Simulation summary

When La3AlTe6 [Cmc21] is calculated with r²SCAN, the density is 5.50 g/cm³, the energy relative to competing phases is 17 meV atom⁻¹ and the E_coh per atom is 4.44 eV atom⁻¹. When AlMg15K16Te16SCl15 [P1] (NSP calculation) is calculated with r²SCAN+rVV10, the density is 3.15 g/cm³ and the E_coh per atom is 3.30 eV atom⁻¹. When Os2YB2 [I4/mmm] is calculated with r²SCAN, the density is 10.80 g/cm³, the energy relative to competing phases is 89 meV atom⁻¹, the E_coh per atom is 7.00 eV atom⁻¹ and the density of states at the Fermi level is 0.45 per eV per atom. When Ga2Pt4Fe [Ibam] is calculated with r²SCAN, the density is 15.46 g/cm³, the E_coh per atom is 5.17 eV atom⁻¹ and the density of states at the Fermi level is 0.397 per eV per atom. We ran r²SCAN on yttrium(II) oxide (YO) [P-3m1] and found that its density is 4.61 g/cm³, its energy relative to competing phases is 77 meV atom⁻¹ and its E_coh per atom is 6.63 eV atom⁻¹. We ran r²SCAN on ScAlTe [P4/nmm] and found that its density is 4.79 g/cm³, its energy relative to competing phases is 307 meV atom⁻¹, its E_coh per atom is 4.00 eV atom⁻¹ and its density of states at the Fermi level is 0.60 per eV per atom. We ran r²SCAN on W7LaCa7SbO32 [P-4] and found that its density is 6.17 g/cm³, its energy relative to competing phases is 17 meV atom⁻¹ and its E_coh per atom is 6.32 eV atom⁻¹. We ran r²SCAN on In2Ca2O5 [Cc] and found that its density is 4.99 g/cm³ and its E_coh per atom is 4.97 eV atom⁻¹. When V15TiMgLi12Na3O48 [P1] (NSP calculation) is calculated with r²SCAN, the density is 3.00 g/cm³ and the E_coh per atom is 5.48 eV atom⁻¹. When Lu3Cu2ZnN [Fd-3m] is calculated with r²SCAN, the density is 10.58 g/cm³, the energy relative to competing phases is 56 meV atom⁻¹, the E_coh per atom is 4.63 eV atom⁻¹ and the density of states at the Fermi level is 0.47 per eV per atom. We ran r²SCAN on sodium yttrium orthosilicate (NaYSiO4) [Pnma] and found that its density is 3.69 g/cm³, its energy relative to competing phases is -30 meV atom⁻¹ and its E_coh per atom is 6.25 eV atom⁻¹. We ran r²SCAN on Na2W2O7 [P21/c] and found that its density is 5.96 g/cm³, its energy relative to competing phases is 6 meV atom⁻¹ and its E_coh per atom is 5.79 eV atom⁻¹.